Simulation summary

| Compound | Case | Functional | Remark | Weight of the assigned motion in the band [%] |
|---|---|---|---|---|
| Ga2O3(010) (β phase, hydroxylated, terminal OH 5.8/nm², bridging OH 5.8/nm²) | band of the torsion of OH bonded to Ga (mixed with the Ga-O stretch of OH bonded to two Ga; the lower in wavenumber of 2 such; 2 modes per cell), 1.4 nm² surface cell | r²SCAN+rVV10 | noisy force constants; less sure, as it couples to atoms that were held | 60 |
| SiO2(101) (α-cristobalite, 4.9 single silanols/nm²) | band of the bend of OH bonded to Si (mixed with the Si-O stretch of OH bonded to Si; the 2nd highest in wavenumber of 3 such; one mode per cell) at the reacting site after the step O-H* + SiPh(OMe)3 → O-SiPh(OMe)2* + MeOH, 1.6 nm² surface cell | r²SCAN+rVV10 | the product may have lower forms | 50 |
| GaN(10-10), clean surface | band of the rock of CH3 bonded to N (mixed with the antisymmetric deformation of CH3 bonded to N; the highest in wavenumber of 3 such; 4 modes per cell) at the reacting site after the step Hf(NMe2)4 → Hf(NMe2)3* + NMe2*, 1.0 nm² surface cell | r²SCAN+rVV10 | the product may have lower forms | 72 |
| a-Si3N4 surface (4.3 NH2 nm⁻², 4.3 NH nm⁻²) | band of the antisymmetric Si-N stretch of NH bonded to two Si (one mode per cell), 1.2 nm² surface cell | r²SCAN+rVV10 | one small patch, and a learned potential made the glass | 75 |